Within HSE, holes trapped by the film itself in amorphous GeO2 (remark: this method failed its lab check; a learned potential made the glass) is found to have a site-to-site standard deviation of the ε(+2/+1) transition level relative to the valence band maximum of 0.32 eV, a site-to-site standard deviation of the ε(+1/0) transition level relative to the valence band maximum of 0.11 eV and a site-to-site standard deviation of the ε(+2/0) transition level relative to the valence band maximum of 0.11 eV. CoNbP metallic glass (atomic ratio Co:Nb:P = 74:8:18) was studied in r²SCAN (remark: a learned potential made the glass), where its density equals 8.24 g/cc.